DFT results

the GaAs/AlAsSb (Sb content 18.75%) heterojunction (substrate: GaAs(001)) was studied in HSE06+SOC, where its electron barrier from the first layer into the second equals 0.048 eV, its hole barrier from the first layer into the second equals 0.182 eV, its calculated first layer's gap equals 1.304 eV and its calculated second layer's gap equals 1.535 eV.